DFT results

BaBeSbH (space group P3m1, no. 156) was studied in DFT (PBEsol), where its second-order elastic constant C13 equals 27.98 GPa, its second-order elastic constant C33 equals 77.73 GPa, its second-order elastic constant C44 equals 42.41 GPa, its νH equals 0.193, its polycrystalline longitudinal sound velocity equals 4.349 km/s and its transverse elastic wave velocity in the polycrystal equals 2.682 km/s. Within DFT (PBEsol), Y₂Se₃ (space group R-3c, no. 167) is found to have a second-order elastic constant C13 of 50.10 GPa, a second-order elastic constant C33 of 85.49 GPa, a second-order elastic constant C44 of 25.71 GPa, a νH of 0.358, a polycrystalline longitudinal sound velocity of 4.299 km/s and a transverse elastic wave velocity in the polycrystal of 2.021 km/s.